Simulation summary

CaZn5O6 in Cm / MACE-MPA-0 (machine-learned potential) (remark: without LO-TO splitting) / highest Γ-point phonon frequency 520 cm^-1
TiFeI6 in No. 146 / rVV10 (remark: without LO-TO splitting) / highest Γ-point phonon frequency 197 cm^-1
AlB3N4 in P-6m2 / SevenNet-l3i5+D3(BJ) (machine-learned potential) (remark: doubtful: it relaxed to a cell whose proportions differ from the given one's by over 8%) / cell volume per atom 12 A^3/atom
TaSiC2 in No. 186 / PBEsol / formation energy from the elements 0.1 eV atom⁻¹
Mg3ZnO4 in C2/m, -3.6% biaxial strain in the (001) plane / GW (G₀W₀@PBE) / calculated minimum direct energy gap 6.238 eV
In4GaAlP6 in Cm, -3% uniaxial strain along [100] / PBEsol / unit cell dimension a 17.16 Å / b 4.094 Å / c 8.179 Å / ρ_calc 4.406 g/cc / mean nearest-neighbour distance 2.450 Å / minimum distance from P to its nearest neighbors 2.383 Å
PbZnO2 in P4mm, +2.4% uniaxial strain along [110], other dimensions held / rev-vdW-DF2 / mean nearest-neighbour distance 2.136 Å / minimum distance from O to its nearest neighbors 2.053 Å / d_max from O to its first coordination shell 2.053 Å
ordered Mg0.5Hg0.5Se in No. 156 / vdW-DF2 / G_VRH 12.40 GPa / Hill Young's modulus E_H 33.59 GPa / single-crystal elastic constant C11 55.74 GPa / single-crystal elastic constant C12 31.83 GPa / single-crystal elastic constant C13 25.67 GPa
MgHg3Zn2S6 in P3m1, -1.5% uniaxial strain along [0001] / MACE-MPA-0+D3(BJ) (machine-learned potential) / cell volume per atom 23 A^3/atom
ordered Cd0.25Zn0.75S0.75Se0.25 in No. 160, +1% isotropic strain within the (0001) plane / PBEsol / energy difference ΔE with respect to the unstrained lattice 1.594 meV/atom / avg. in-plane stress (+ = tension) 1.337 GPa
HfTe2 in No. 164 / rev-vdW-DF2 / mean density of states in a window of roughly ±0.2 eV centred on E_F 0.243 states/eV per atom / average v_F 4.206 10⁵ m/s
TiHfCN in P4/mmm, +1% biaxial strain in the (001) plane / PBE / mean density of states in a window of roughly ±0.2 eV centred on E_F 0.316 states/eV per atom / average v_F 6.331 10⁵ m/s / energy difference ΔE with respect to the unstrained lattice 3.767 meV/atom / avg. in-plane stress (+ = tension) 5.364 GPa
CuSn3O4 in No. 99, +3% isotropic strain within the (100) plane / rev-vdW-DF2 / c 9.336 Å / ρ_calc 5.773 g/cc / mean nearest-neighbour distance 2.129 Å / minimum distance from Cu to its nearest neighbors 1.921 Å / d_max from Cu to its first coordination shell 2.004 Å / relative change in the (100) interplanar spacing -2.118 %
Hf3Co3Ge2Si in No. 174 / PBEsol / formation energy from the elements -0.7 eV atom⁻¹
TiReS2Se2 in No. 6, -2% isotropic strain within the (001) plane / PBE+D3(BJ) / calculated energy band gap 0.0 eV
GeS, nanosheet / PBE / lowest zone-center optical phonon frequency (negative if imaginary) 86.99 cm^-1